Task: estimate the r2SCAN+rVV10 result for C10H14 (No. 14).
Answer: energy separation between the two highest valence bands 0.37 eV

Task: estimate the r2SCAN meta-GGA result for KSbIF3 (P-1).
Answer: energy separation between the two highest valence bands 0.01 eV

Q: What does r2SCAN meta-GGA give for KNaGeO3 (No. 33)?
A: The energy separation between the two highest valence bands is 0.00 eV.

Q: What does r2SCAN meta-GGA give for CsLu2Cu3Se5 (No. 63)?
A: The energy separation between the two highest valence bands is 0.03 eV.

Task: estimate the r2SCAN meta-GGA result for Mg4SiS6 (No. 9).
Answer: energy separation between the two highest valence bands 0.00 eV

Task: estimate the r2SCAN meta-GGA result for Cs3Au2Br (P4/mmm).
Answer: energy separation between the two highest valence bands 0.56 eV

Task: estimate the r2SCAN meta-GGA result for BaPb(CO3)2 (C2/c).
Answer: energy separation between the two highest valence bands 0.11 eV

Q: What does r2SCAN meta-GGA give for Ge(SeO3)2 (No. 14)?
A: The energy separation between the two highest valence bands is 0.00 eV.

Task: estimate the r2SCAN+rVV10 result for ZnTe (P42/mnm).
Answer: energy separation between the two highest valence bands 0.00 eV

Task: estimate the r2SCAN meta-GGA result for LiCuGeF6 (No. 163).
Answer: energy separation between the two highest valence bands 0.00 eV

Task: estimate the r2SCAN meta-GGA result for La3SmN4 (No. 13).
Answer: energy separation between the two highest valence bands 0.00 eV

Q: What does r2SCAN meta-GGA give for RuOsTe4 (No. 10)?
A: The energy separation between the two highest valence bands is 0.56 eV.